First-principles data

Formula & Space group & Theory & Result \\
\hline
Cr1 O6 V1 W1 & P$\bar{3}$1c, No. 163 & r2SCAN+U & per-atom electron population of the occupied O(2p) states 4.9; barycentre of the filled part of the O 2p band referenced to the valence band edge E$_{v}$ -4.35 eV \\
Sc5CoGa2 & Pbam & r²SCAN & per-atom electron population of the occupied Ga(4p) states 2.8; centre of gravity of the occupied Ga 4p states with respect to the Fermi energy -1.93 eV \\
Ag5 Au2 Zn1 & Pbam, No. 55 & r²SCAN & per-atom electron population of the occupied Ag(4d) states 9.9; centre of gravity of the occupied Ag 4d states with respect to the Fermi energy -4.84 eV; per-atom electron population of the occupied Au(5d) states 9.8; centre of gravity of the occupied Au 5d states with respect to the Fermi energy -4.56 eV; per-atom electron population of the occupied Zn(3d) states 10; centre of gravity of the occupied Zn 3d states with respect to the Fermi energy -7.72 eV \\
Cr2 Fe1 Ge1 & Ama2, No. 40 & r²SCAN & per-atom electron population of the occupied Ge(4p) states 3.3; centre of gravity of the occupied Ge 4p states with respect to the Fermi energy -4.16 eV \\
Al1 Au4 Ca1 Ga2 & R$\bar{3}$m, No. 166 & r²SCAN & per-atom electron population of the occupied Au(5d) states 9.6; centre of gravity of the occupied Au 5d states with respect to the Fermi energy -5.25 eV; per-atom electron population of the occupied Ga(4s) states 1.5; centre of gravity of the occupied Ga 4s states with respect to the Fermi energy -6.25 eV; per-atom electron population of the occupied Ga(4p) states 2.4; centre of gravity of the occupied Ga 4p states with respect to the Fermi energy -3.45 eV \\
C$_{17}$H$_{14}$N$_{2}$O & P$\bar{1}$, No. 2 & r2SCAN+rVV10 & per-atom electron population of the occupied C(2p) states 2.8; barycentre of the filled part of the C 2p band referenced to the valence band edge E$_{v}$ -4.36 eV; per-atom electron population of the occupied H(1s) states 0.7; barycentre of the filled part of the H 1s band referenced to the valence band edge E$_{v}$ -5.34 eV; per-atom electron population of the occupied O(2p) states 4.7; barycentre of the filled part of the O 2p band referenced to the valence band edge E$_{v}$ -2.51 eV \\
La2 Si1 Zn2 & C2/m, No. 12 & r²SCAN & per-atom electron population of the occupied Si(3p) states 3.4; centre of gravity of the occupied Si 3p states with respect to the Fermi energy -2.25 eV \\
Rb2PaMoO6 & I4/mmm & r²SCAN & per-atom electron population of the occupied Mo(4d) states 3.5; barycentre of the filled part of the Mo 4d band referenced to the valence band edge E$_{v}$ -4.80 eV; per-atom electron population of the occupied O(2p) states 4.8; barycentre of the filled part of the O 2p band referenced to the valence band edge E$_{v}$ -3.86 eV \\
O12 Sb1 Tl2 U3 & C2/m, No. 12 & r2SCAN+U & per-atom electron population of the occupied Tl(6s) states 1.9; barycentre of the filled part of the Tl 6s band referenced to the valence band edge E$_{v}$ -3.76 eV; per-atom electron population of the occupied Tl(6p) states 0.4; barycentre of the filled part of the Tl 6p band referenced to the valence band edge E$_{v}$ -3.03 eV; per-atom electron population of the occupied U(6d) states 1.6; barycentre of the filled part of the U 6d band referenced to the valence band edge E$_{v}$ -4.02 eV \\
Bi1 Eu3 Hf4 O14 & R$\bar{3}$m, No. 166 & r²SCAN & per-atom electron population of the occupied Bi(6p) states 1.2; barycentre of the filled part of the Bi 6p band referenced to the valence band edge E$_{v}$ -3.86 eV; per-atom electron population of the occupied Hf(5d) states 1.7; barycentre of the filled part of the Hf 5d band referenced to the valence band edge E$_{v}$ -3.30 eV; per-atom electron population of the occupied O(2p) states 4.9; barycentre of the filled part of the O 2p band referenced to the valence band edge E$_{v}$ -2.27 eV \\
Ca1 Nb3 S6 & P6$_{3}$22, No. 182 & r²SCAN & per-atom electron population of the occupied Nb(4d) states 4.1; per-atom electron population of the occupied S(3p) states 4.6; centre of gravity of the occupied S 3p states with respect to the Fermi energy -3.56 eV \\
B3 Co10 Ga1 & Fm$\bar{3}$m, No. 225 & r²SCAN & per-atom electron population of the occupied B(2p) states 2.8; centre of gravity of the occupied B 2p states with respect to the Fermi energy -4.67 eV \\